DFT results

| formula | space group | case | functional | remark | result |
|---|---|---|---|---|---|
| unsupported 6-cation-layer (001) slab cleaved from ferroelectric o-ZrO2 (Pca21) | - | polar axis c, with 1 × (NH2⁻ added on the positive face and H⁺ added on the negative face) per 27 Å² cell | one-shot HSE06 on r2SCAN+rVV10 orbitals and geometries | not checked against measurements; rough, as the bare film leaves this phase | energy change from the bare film (per pair of charges put on the faces, taking up NH3, negative if favorable) -0.410 eV |
| isolated neutral In–Ir diatomic system | - | lowest electronic state found, relative to the separate atoms | scalar-relativistic Hartree-Fock | not checked against measurements; lacks spin-orbit coupling, which matters here | interaction energy (1.8 Å apart) 9.960 eV; interaction energy (2 Å apart) 3.604 eV; interaction energy (2.2 Å apart) 0.911 eV; interaction energy (2.4 Å apart) -0.393 eV |
| IGZO | #10 | complex formed by H at an interstitial site and a Ga vacancy, with its cations ordered, net spin 0 μB at charge 0 and 1 μB at charge -1, in a metastable form at charge 0 | HSE06 hybrid DFT | one charge is never the lowest (negative U); a lower electronic state was found; one charge would lose its carrier to a band; such barriers missed their lab check, and real ones can be far lower | Marcus capture barrier (electron capture at charge 0) 2.18 eV; classical capture barrier from the configuration-coordinate curves (hole capture at charge -1) 0.22 eV; Marcus capture barrier (hole capture at charge -1) 0.19 eV |
| heavily gallium-doped 3C-SiC (F-43m) with 1.56% carbon-site substitution (7.6×10²⁰ cm⁻³) | - | periodic array of neutral dopants, at the undoped r2SCAN lattice, no spin-orbit coupling | r2SCAN meta-GGA | not checked against measurements | calculated mean energy of the lowest minority-spin impurity band in the gap (above the valence band edge) 0.96 eV; calculated bottom of the lowest minority-spin impurity band in the gap (above the valence band edge) 0.80 eV; calculated top of the lowest minority-spin impurity band in the gap (above the valence band edge) 1.41 eV; filling of the lowest minority-spin impurity band in the gap 96 %; share on Ga of the lowest minority-spin impurity band in the gap 31 %; share on Ga's neighbors of the lowest minority-spin impurity band in the gap 27 % |
| Ga2O3 in the amorphous phase | - | O atom (bonded to 3 Ga at 1.80 to 1.92 Å) (the higher in coupling of 2 such), defect-free, quenched sample 2 | LAK on r2SCAN geometries | such values missed their lab check; a learned potential made the glass | quadrupole coupling C_Q of ¹⁷O 4.56 MHz |
| heavily beryllium-doped GaN (P63mc, 2.78% of the gallium replaced, 1.2×10²¹ dopant atoms/cm³) | - | periodic array of neutral dopants, at the undoped r2SCAN lattice, no spin-orbit coupling | r2SCAN meta-GGA | the same calculation in HSE06 missed its lab check | rise of the absorption edge 0.286 eV; optical effective mass of the holes 1.48 m_e; unscreened plasma energy 1.07 eV |
| gaseous Ru(allyl) | - | name: (allyl)ruthenium | ωB97M-V without VV10//ωB97X-D3(BJ) | not checked against measurements | mean static electronic polarizability 10.6 Å³ |
| EtCp-covered Ru(10-11) | - | 1.59 nm² cell | r2SCAN+rVV10//rev-vdW-DF2 | not checked against measurements | mean formation energy per adsorbate (0.6 per nm², against CH4(g) and H2(g)) 4.79 eV; mean formation energy per adsorbate (1.3 per nm², against CH4(g) and H2(g)) 4.91 eV; mean formation energy per adsorbate (1.9 per nm², against CH4(g) and H2(g)) 5.04 eV; mean formation energy per adsorbate (2.5 per nm², against CH4(g) and H2(g)) 5.11 eV; mean formation energy per adsorbate (3.2 per nm², against CH4(g) and H2(g)) 5.56 eV; mean formation energy per adsorbate (3.8 per nm², against CH4(g) and H2(g)) 5.90 eV |
| bare CoSi2(111) slab whose topmost trilayer is Si–Co–Si | - | C atom (in C4F5; bonded to F and 2 C) of reacted hexafluorobutadiene (split into C4F5 (on Co and Si) and F (on Si)), coverage 0.91 per nm² | PBEsol ΔSCF on r2SCAN+rVV10 geometries | its lab check passed, but had no case like this; other products may be lower | core-level C 1s binding energy (from the Fermi level, calibrated to one measured line) 285.26 eV |
| a-Ta2O5 with an OH site density of 4.7 sites/nm² | - | ethanol adsorbed, 1.27 nm² cell | ωB97M-V//r2SCAN+rVV10 | not checked against measurements; one patch of a glass that a learned potential made; the slab has a lower form | molecular adsorption energy (negative if bound) -1.25 eV |
| clean AlN(10-10) | - | Cl atom (in BCl2; bonded to B) of reacted BCl3 (split into BCl2 (on Al and N) and Cl (on Al)), coverage 1.08 per nm² | HSE06 ΔSCF on r2SCAN+rVV10 geometries | its lab check passed, but had no case like this; other products may be lower | core-level Cl 2p3/2 binding energy (from the vacuum level of the adsorbate-free surface, calibrated to one measured line) 206.25 eV |
| the reaction Rh(acac)(cod)* + H* → Rh(cod)* + Hacac* on Rh(111) | - | Hacac: acetylacetone (enol), acac: acetylacetonate, cod: 1,5-cyclooctadiene | harmonic transition-state theory on rev-vdW-DF2 | this method missed its lab check on barriers; the path may rise further; a lower path, on which other bonds change too, may exist; only an estimate, as no saddle converged | log10 of the forward rate constant in s⁻¹ (200 °C, per site at unit coverages) -1.3; log10 of the forward rate constant in s⁻¹ (300 °C, per site at unit coverages) 1.6; log10 of the forward rate constant in s⁻¹ (400 °C, per site at unit coverages) 3.6; log10 of the backward rate constant in s⁻¹ (300 °C, per site at unit coverages) 2.7 |
| bare Cu(111) | - | ordered monolayer of the amine C10H6F17N (R-NH2 → RNH2*, R = 1H,1H,2H,2H-perfluorodecyl), 2.6 molecules per nm², 1 per cell | rev-vdW-DF2 | this kind of calculation missed its lab check; such changes were mostly too negative | change in work function on coating -1.02 eV |
| amorphous In-Ga-Zn oxide (In:Ga:Zn = 1:3:6) | - | O atom (bonded to 1 Ga and 2 Zn; 2.84 Å from the defect) at interstitial H (charge -1; as H on metal; nearest metals Zn at 1.6 Å, Ga at 2.4 Å, Zn at 2.8 Å, Zn at 2.9 Å and Zn at 3.0 Å) | LAK on r2SCAN geometries | such values missed their lab check; a learned potential made the glass; usually not the lowest form at this charge | quadrupole coupling C_Q of ¹⁷O 4.38 MHz |
| Mo(110), with half a layer of O in threefold hollows (2×1) | - | etch step *Mo + *OH + HCl(g) → *Mo-Cl + H2O(g) (HCl turning OH into H2O; once the site has reacted with 1 HCl), 1.12 nm² cell | r2SCAN+rVV10 | - | length of the new Mo-Cl bond in the product 2.47 Å |
| molecule of H3PO2 in an aqueous environment | - | singlet, protonated at O; ligand, in any protonation state: hypophosphite | ωB97M-V/SMD//B3LYP-D4 with 12 explicit outer waters | - | mean total intrinsic atomic orbital charge on the outer waters -0.03 e |